First-principles data

[B2GP-PLYP-D3(BJ)//ωB97X-D3(BJ)] gas-phase dissociative electron attachment e⁻ + MnCp(CO)2(OH2) → MnCp(CO)2⁻ + H2O (remark: not checked against measurements; the double hybrid and the other functionals disagree; spin-contaminated): 0 K thermochemical threshold energy = 0.27 eV
[DFT (PBEsol)] an uncharged 180° domain wall in an SnS-type monolayer of GeS, at +2% strain along the armchair axis with the other axis held, started on a row with an upper metal, two walls per 6 cells (remark: not checked against measurements; the wall may be at a saddle, and functionals differ widely): σ_DW (negative if stripe domains are more stable) = 77.71 meV/Å, peak polar displacement between the walls normalised to that of the uniformly polarised layer = 0.96
[r2SCAN+rVV10] (0001) surface of β-Si3N4 bearing 6.0 NH2 and 6.0 NH per square nanometer, band of the scissor of NH2 bonded to Si (4 modes per cell) at the reacting site before the step Ru(chd)(CO)3 → Ru(chd)(CO)2* + CO (chd = 1,3-cyclohexadiene), cell area 1.5 nm² (remark: such values missed their lab check in r2SCAN+rVV10): intensity-weighted ⟨ν̃_harm⟩ = 1531 cm⁻¹, harmonic frequency ω of the deuterated analog (D for H) = 1150 cm⁻¹
[LC-ωPBE-D3(BJ)/SMD//B3LYP-D4] SiF3(SiH2SiH3) + H2O2 reaction yielding SiF3(OSiH2SiH3) + H2O in water, undissociated solutes at 1 mol L⁻¹ in pure water, no explicit solvent molecules (remark: checked against only a few measurements): reaction free energy at 25 °C = -514.8 kJ/mol